Ni₂Gd₂O₇ in No. 227 was studied in DFT-r2SCAN, where its ρ equals 7.43 g/cm^3, its energy relative to competing phases equals 54 meV per atom and its cohesion energy equals 5.57 eV per atom.
Within DFT-r2SCAN, the (110) face of CrAlFeO₄ in No. 74 is found to have a γ_surf of 1.4 J m-2.
CdP₂H in No. 15 was studied in DD-r2SCANH with spin-orbit coupling, where its calculated band gap E_g equals 2.1 eV.
The (001) face of PdZn₈Cd₁₅Mg₈O₃₂ in No. 12 was studied in DFT-r2SCAN, where its γ_surf equals 0.8 J m-2.
Within r2SCAN+rVV10, NaTeO₃F in No. 14 is found to have a ΔE_f of -1.7 eV per atom.
Zr3Si2 in P4/mbm was studied in DFT (LDA), where its K_0 equals 149 GPa.
Within r2SCAN+rVV10, Nb₆Zr₆CsGe₁₂Sb₈Te₄ in No. 69 is found to have a ρ of 6.77 g/cm^3, an energy relative to competing phases of 37 meV per atom, a cohesion energy of 4.90 eV per atom and a DOS(E_F) of 0.30 per eV per atom.
Within r2SCAN+D4, the (001) face of HgK₂O₂ in No. 139 is found to have a γ_surf of 0.3 J m-2.
The (112̄0) face of Lu₂O₃ (lutetium oxide) in No. 167 was studied in DFT-r2SCAN, where its γ_surf equals 1.7 J m-2.
Within DFT-HSE06, Ti₅Li₁₁O₁₆ in No. 2 is found to have a calculated band gap E_g of 2.1 eV.
Within r2SCAN+rVV10, WNbCsO₅F₂ in No. 4 is found to have a K_0 of 47 GPa.
Within DFT-r2SCAN, the (101̄1) face of Ni₃Mn₂Si in No. 194 is found to have a vacuum work function of 4.2 eV.